| formula | symmetry | case | method | remark | result |
|---|---|---|---|---|---|
| CaCuP | P63/mmc | - | PBEsol | doubtful | average DOS within approximately ±0.2 eV of the Fermi level 0.083 states/eV per atom |
| PtMoSe2Te2 | P3m1 | - | PBEsol | - | average DOS within approximately ±0.2 eV of the Fermi level 0.522 states/eV per atom |
| Hf2Nb3 | Fmmm | +0.75% biaxial strain in the (100) plane | PBEsol | - | atomic volume 19.2 Å³ per atom |
| AuSn8Sb | C222 | (010) biaxial strain, ε = +1.5% | BLYP | doubtful: it relaxed to a cell whose proportions differ from the given one's by over 8% | atomic volume 31.5 Å³ per atom |
| Ga5InAs6 | P3m1 | - | r2SCAN | - | atomic volume 23.7 Å³ per atom |
| ordered Sn0.375Si0.625 | Cm | - | PBEsol | - | crystallographic density D_x 4.132 g/cm³; mean nearest-neighbour distance 2.441 Å; length of lattice vector a 13.71 Å; b 4.128 Å; c-axis length 7.153 Å; β (conventional cell) 99.57 ° |
| BiSbTe3 | Cm | Cm ordering, 41% unlike pairs | PET-OMat-S+D3(BJ) (machine-learned potential) | - | atomic volume 33.0 Å³ per atom |
| CoNi2Cu | R3m | +1.2% uniaxial strain along [11-20] | PBE | - | atomic volume 11.2 Å³ per atom |
| Ge2BiSbTe5 | R3m | - | optB88-vdW | - | softest optical mode frequency at q = 0 (negative if unstable) 23.26 cm^-1 |
| ε-indium(II) selenide | - | - | LDA | - | atomic volume 28.2 Å³ per atom |
| Au4NBr | P-43m | - | LDA | - | calculated E_g (direct) 1.022 eV |
| NbWMo2S8 | Pmm2 | uniaxial strain ε = -3% along [010] | rev-vdW-DF2 | - | length of lattice vector a 3.216 Å; b 11.81 Å; c-axis length 5.572 Å; crystallographic density D_x 5.690 g/cm³; mean nearest-neighbour distance 2.416 Å; minimum distance from Nb to its nearest neighbors 2.441 Å |
| Y2InAl2N5 | R3m | - | MACE-MPA-0+D3(BJ) (machine-learned potential) | - | softest optical mode frequency at q = 0 (negative if unstable) 68.87 cm^-1 |
| NiCuZn2 | Pmmm | (010) biaxial strain, ε = -1.2% | PET-OMat-S (machine-learned potential) | without LO-TO splitting | highest-frequency Γ mode without LO–TO splitting 232 cm^-1 |
| BiScSTe2 | - | sheet | HSE06 | - | calculated E_g (direct) 1.410 eV |
| KMgP | P4/nmm | (110)-plane biaxial strain: -4.5%, cell clamped out of plane | PBEsol | without LO-TO splitting | highest-frequency Γ mode without LO–TO splitting 364 cm^-1 |
| Ga2AlAs3 | Imm2 | - | revPBE+D3(BJ) | - | atomic volume 22.5 Å³ per atom |
| Ba2ZrPbO6 | Fm-3m | (111) biaxial strain, ε = +2% | PBEsol | without LO-TO splitting | highest-frequency Γ mode without LO–TO splitting 717 cm^-1 |
| CdMnSe2 | Pm | - | PBE0 | - | maximum atom-resolved spin moment 4.468 Bohr magnetons |
| YInN2 | P4/mmm | - | LDA | without LO-TO splitting | highest-frequency Γ mode without LO–TO splitting 471 cm^-1 |
| CoAuAg2 | Pmm2 | non-spin-polarized | PBEsol | - | length of lattice vector a 2.742 Å; b 4.638 Å; c-axis length 4.749 Å; crystallographic density D_x 12.97 g/cm³; mean nearest-neighbour distance 2.704 Å |
| ordered Hf0.25Zr0.25Ti0.5Si0.5Ge0.5 | Pm | (100)-plane biaxial strain: -3%, cell clamped out of plane | PBEsol | - | average DOS within approximately ±0.4 eV of the Fermi level 0.354 states/eV per atom |
| ordered In0.5Ga0.5N | P3m1 | external pressure of 2 GPa | GFN1-xTB (tight binding) | without LO-TO splitting | highest-frequency Γ mode without LO–TO splitting 481 cm^-1 |
| ordered Zr0.4Ti0.6N | C2/m | uniaxial strain ε = +1% along [001] | PET-OMAD-S (machine-learned potential) | - | strain-induced change in total energy 0.902 meV per atom; tension-positive uniaxial stress 2.767 GPa |